Simulation summary

An ordered alloy with Be substituting for 1 of 8 Ga atoms in GaAs (No. 216) (neutral Ga7BeAs8 cell of symmetry F-43m) was studied in r2SCAN meta-GGA, where its mean lattice constant a (of the host's cell) equals 5.604 Å and its volume change per Be atom (from the pure host) equals -12.6 Å³.
Within DFT (PBEsol), an ordered alloy with Ge on 1 of 32 Si sites in Si (Fd-3m) (neutral Si31Ge cell of symmetry I-43m) is found to have a mean lattice constant a (of the host's cell) of 5.442 Å.